First-principles data

Task: estimate the GGA-PBEsol result for a B adatom on Cu(100) (remark: not checked against measurements).
Answer: ΔE_ads from the free atom (negative = exothermic) -5.947 eV

Q: What does r²SCAN give for the bound Ar–vacancy pair, with the vacancy on the Al site, in cubic cobalt aluminide (CoAl) (space group Pm3̄m) (Ar next to 8 Co and 6 Al) (remark: run without spin, though r2SCAN would give the crystal moments)?
A: The minimum Ar-Co distance is 2.55 Å, the minimum Ar-Al distance is 2.87 Å and the Ar offset from the closest perfect-lattice Al position (a vacancy) is 0.00 Å.

Q: What does RPBE on rescaled r²SCAN geometries give for an excess carbon atom in a-Ta₄N (in one cell, at the most stable site, with nearby atoms Ta 2.16, Ta 2.18, Ta 2.19, Ta 2.22, Ta 2.25, Ta 2.28 Å away, without zero-point energy) (remark: not checked against measurements; a cell of the glass isn't fully settled; a most stable site has a host atom moved to another place, and a lower one may have been missed; a learned potential made the glass)?
A: The solution energy per atom at the lowest-energy site, referenced to diamond is -1.45 eV.

Task: estimate the r²SCAN ΔSCF on r²SCAN+rVV10 geometries result for an N atom (in C8H24N4Ta; bonded to 2 C and Ta; one of 4 alike) of the adsorbed product of the step O-H* + Ta(NMe2)5 → O-Ta(NMe2)4* + HNMe2 on hydroxylated (001) surface of anatase TiO₂ with 4.7 terminal OH groups per nm² (coverage 0.78 per nm²) (remark: not checked against measurements; the real surface's full reconstruction is left out; the product may have lower forms).
Answer: nitrogen 1s core-level binding-energy shift relative to N bonded to 2 C and Ta in gaseous Ta[N(CH3)2]5, mean of 5 atoms of this kind 0.78 eV, initial-state N 1s binding energy shift vs. N bonded to 2 C and Ta in gas-phase Ta(NMe2)5, mean of 5 such atoms 1.75 eV and screening contribution to the N 1s binding-energy shift relative to N bonded to 2 C and Ta in pentakis(dimethylamido)tantalum vapour, averaged over 5 such atoms -0.97 eV

Q: What does rev-vdW-DF2 give for NH3 adsorbed on Ru(0001) precovered with 2.9 CH2CHCH2 per nm² (1.02 nm² cell) (remark: this method missed its lab check on clean surfaces)?
A: The adsorption energy (negative values indicate binding) is -0.68 eV and the change in adsorbate binding energy from the clean surface (positive = weakened, negative = strengthened) is 0.51 eV.

Task: estimate the optB86b-vdW on r²SCAN geometries result for dissolved Sc in TaN (space group P-62m) (rich limits set by the pure elements or spontaneous vacancies, ignoring other compounds) (remark: the same calculation in r2SCAN missed its lab check; may not be converged with the cell's size; this route is in doubt).
Answer: activation energy for Ta-vacancy-mediated diffusion at equilibrium under Ta-rich conditions, referenced to the most stable site 7.00 eV and equilibrium activation energy for diffusion by the Ta vacancy mechanism, relative to its most stable site (N-rich limit) 4.31 eV

Q: What does HSE give for the Se-Se pair (Se_Si–Se_Si) in diamond cubic silicon (space group Fd3̄m) (charge +1, spin 1/2, about D3d symmetry, nucleus: Si with 4 Si at 2.35 to 2.36 Å, 4.45 Å from the atom with the most spin, mean of 6 alike) (remark: probably depends on the cell's size; sensitive to the k-mesh)?
A: The net spin within the atom's Voronoi cell is 0.002 electrons and the s-projected spin magnetization within the atom's PAW sphere is 0.001 electrons.

Q: What does DD-r²SCAN give for the In-In pair (In_Ge–In_Ge) in diamond-cubic germanium (space group Fd3̄m) (net spin 0 μB at charge 0 and 1 μB at charge -1) (remark: the pair isn't bound at some charges; such barriers missed their lab check, and real ones can be far lower)?
A: The Eb (Marcus), electron capture, q = 0 is 0.32 eV and the activation barrier for capture of a hole at charge -1, Marcus model is 0.03 eV.

Task: estimate the r²SCAN with half a core hole result for an O atom (of a hydroxyl; neighbours Ga at 2.07 Å (which has 5 O), In at 2.12 Å (4 O); H at 0.979 Å; 0.98 Å from the defect) at interstitial H (charge +1; as a hydroxyl; nearest metals Ga at 2.5 Å, In at 2.6 Å, In at 2.7 Å, Ga at 2.9 Å and Zn at 3.0 Å) in amorphous InGaZnO_x (In/Ga/Zn molar ratio 1/1/2) (1 eV broadening, energy scale calibrated to ZnO's measured peak) (remark: such values missed their lab check; a learned potential made the glass).
Answer: O K-edge absorption onset at a cross section of 0.25 Mb 532.51 eV, spectral centroid Ec of the oxygen K-edge absorption in the range 528 to 548 eV 539.72 eV, position of the 1st of 2 absorption peaks at the O K edge 537.9 eV and hν at the 2nd of 2 O K-edge absorption maxima 540.9 eV

Task: estimate the PBE0-D3(BJ)/SMD//B3LYP-D4 with 12 explicit outer waters result for [Ta(HPO₄)(OH)₄(H₂O)]⁻ = [TaO(HPO₄)(OH)₃(H₂O)]²⁻ + H⁺ (aqueous) (ligand, in any protonation state: phosphate) (remark: the same calculation in ωB97M-V/SMD missed its lab check; the method's mean absolute error on like measurements is 2.2 log units).
Answer: acidity constant pK_a at 25 °C 2.8

Task: estimate the harmonic transition-state theory on RPBE//rev-vdW-DF2 result for the splitting of surface-bound TaCl₅ into adsorbed TaCl₄ and one chlorine adatom on the aluminum-terminated (110) face of Al₃Ta precovered with 17.2 hydrogen atoms per square nanometer (1.4 nm² cell) (remark: the surface itself rearranges; it may split as it lands; the search may have missed a lower arrangement of the layer; may include a further rebuilding of the surface; may be too fast, as any rise to the separated fragments isn't counted).
Answer: log10 kf(200 °C) in s⁻¹ 9.8, log10 kf(300 °C) in s⁻¹ 10.2 and log10 kf(400 °C) in s⁻¹ 10.4

Q: What does r²SCAN+rVV10 give for the reaction Ge-O + NH3 → Ge-NH2 + H-O of one molecule with one Ge-O bond in GeO₂ (amorphous) (at one 1.77 Å bond picked as typical, with the attacked Ge bonded to 4 O, and the leaving O to 2 Ge at an angle of 113° to the bond) (remark: barely checked against measurements; a learned potential made the glass; other bonds change too; probably about 0.2 eV too low, to judge by coupled cluster on molecules; includes the molecule's move from another atom, where it may react more easily; the attacked bond doesn't fully break)?
A: The reaction barrier measured from the molecule's most stable state beside the bond is 2.10 eV.

Q: What does r²SCAN+rVV10 give for the band of the symmetric Ge-O stretch of OH bonded to Ge (one mode per cell) at the reacting site before the step Ge-O-H* + HfCl4 → Ge-O-HfCl3* + HCl (earlier: GeCl4 binds at O-H and loses Cl as HCl, then H2O replaces the grafted group's Cl with OH, releasing HCl (three times)) on alpha-cristobalite SiO₂ (101) surface carrying 4.9 × 10¹⁴ single silanols/cm² (1.6 nm² cell) (remark: such values missed their lab check in r2SCAN+rVV10; less sure, as it couples to atoms that were held)?
A: The harmonic wavenumber is 705 1/cm and the harmonic freq. (deuterated, H → D) is 688 1/cm.

Q: What does HISS give for the C-P pair (C_Si–P_Si) in 4H-silicon carbide (on the quasi-cubic site of Si and the quasi-cubic site of Si, net spin 1 μB at charge 0 and 0 μB at charge -1) (remark: one charge is never the lowest (negative U); such values missed their lab check)?
A: The ΔE_rel at q = 0, initial geometry q = -1 is 0.95 eV, the dimensionless Huang–Rhys coupling constant S for the defect relaxing in charge state 0 from its charge -1 geometry is 14, the effective vibrational quantum ħΩ at charge 0 along the generalized coordinate Q between charge states 0 and -1 is 63 meV, the ΔE_rel at q = -1, initial geometry q = 0 is 0.64 eV, the dimensionless Huang–Rhys coupling constant S for the defect relaxing in charge state -1 from its charge 0 geometry is 9.3 and the effective vibrational quantum ħΩ at charge -1 along the generalized coordinate Q between charge states 0 and -1 is 64 meV.

Task: estimate the harmonic transition-state theory on RPBE//rev-vdW-DF2 result for the reaction H2* + Cl* → HCl* + H* on Si-terminated C54-TiSi2(111) precovered with 10.3 Cl per nm² (1.36 nm² cell) (remark: the surface itself rearranges; the layer rearranges into a lower form than its reference; an adsorbed state may be short-lived; the layer has a lower arrangement that the search missed; the barrier may be far too high, as the path may not begin at the reactant's lowest pose; may include a further rebuilding of the surface; a lower path, on which other bonds change too, may exist).
Answer: log10 of the forward reaction rate per site in s⁻¹ at unit coverages and 200 °C -9.1, log10 of the forward reaction rate per site in s⁻¹ at unit coverages and 300 °C -5.9, log10 of the forward reaction rate per site in s⁻¹ at unit coverages and 400 °C -3.6 and common logarithm of the rate constant of the back reaction in s⁻¹ per site, at 300 °C and unit coverages -5.6

Q: What does r²SCAN give for a Zn atom (bonded to 4 O; 2.92 Å from the defect) at interstitial H (charge -1; as a hydroxyl; nearest metals Zn at 2.4 Å, In at 2.4 Å, Zn at 2.4 Å, In at 2.5 Å and Zn at 2.9 Å) in amorphous InGaZnO_x (In/Ga/Zn molar ratio 5/1/6) (remark: not checked against measurements; a learned potential made the glass; the structure isn't a minimum in HSE06; it may ionize in a larger cell; metals trap two of the electrons, and in HSE06 such forms are almost never as stable as charge +1; without the cell's charged background, about 0.2 eV higher per unit of positive charge; with the core hole its sign may differ)?
A: The initial-state ΔBE(Zn 1s) vs. the Zn mean in the defect-free film is -0.23 eV and the ΔEB(Zn 1s, initial state) with respect to the same site in the defect-free cell is -0.06 eV.